DFT results

At the r2SCAN+rVV10 level, Zn3Se2S [P3m1] shows a B0 of 72 GPa.
At the r2SCAN+rVV10 level, CsPt2Te3 [Pmmn] shows a ρ of 8.03 g cm⁻³, an E_hull (compound itself excluded from the hull) of 146 meV/atom, a cohesive energy per atom of 3.96 eV/atom and a D(EF) of 0.46 per eV per atom.
At the r2SCAN+rVV10, against HSE06's band edges level, a H_i center in cadmium diarsenide [I4_122, tetragonal] shows a H⁺ interstitial formation energy at the valence band edge of 0.75 eV.
According to HSE06, SrSc2O4 [Pnma] has a computed Eg of 5.17 eV.
At the HSE06+D3 level, NaCuMgSnS4 [I-4] shows an atomic volume of 22.2 A^3/atom.
At the r2SCAN level, ThTiN2 [Pnma] shows a B0 of 218 GPa.
According to r2SCAN+rVV10, HgSb2 [P-3m1, trigonal] has an atomic volume of 28.6 A^3/atom.
At the r2SCANh level, BeTiN2 [Pna2_1, orthorhombic] shows a formation energy per atom of -1.44 eV/atom.
At the r2SCAN level, Th3TiN4 [Pmmm, orthorhombic] shows a ρ of 10.57 g cm⁻³, an E_hull (compound itself excluded from the hull) of 56 meV/atom, a cohesive energy per atom of 6.93 eV/atom and a D(EF) of 0.39 per eV per atom.
At the HSE06 level, AgMg2GaTe4 [I-42m, tetragonal] shows a computed minimum direct band gap of 2.18 eV and a computed band gap in the presence of spin-orbit coupling of 1.94 eV.
According to r2SCAN, the (10-15) surface of BaCuH [P63/mmc] has a surface formation energy of 0.41 J/m².
At the r2SCANh level, Ba31CaTi7SiN32 [P1, triclinic] shows a computed Eg of 1.75 eV.
According to r2SCAN, Ge2SiN4 [R-3] has a shear modulus μ of 101 GPa and a Young modulus of 262 GPa.
At the r2SCAN+rVV10 level, KNaAl2Te2S2 [C2/c, monoclinic] shows a shear modulus μ of 8 GPa and a Young modulus of 22 GPa.
According to a hydrogen-like model (on r2SCAN+rVV10's band mass), a Cu_Ge center in PtGe2Te2I4 [P-3m1, trigonal] (remark: a hydrogen-like estimate) has an ionisation energy of the Cu acceptor (EA − E_VBM) of 0.04 eV and an ionization energy of the deepest defect level, measured from the nearer band edge of 0.04 eV.
At the r2SCAN level, a (100) slab of Ba4Sr3O2(O2)5 [C2/c, monoclinic] shows a semilocal ionization energy of 1.93 eV and an EA (semi-local DFT) of -0.77 eV.